crystal	system	method	remark	adsorption energy, negative when adsorption is favourable [eV]
pyridine adsorbed on bare α-quartz SiO2(0001), closed by siloxane bridges	undissociated, 0.70 molecules/nm²	RPBE-D3//r2SCAN+rVV10	not checked against measurements	-0.38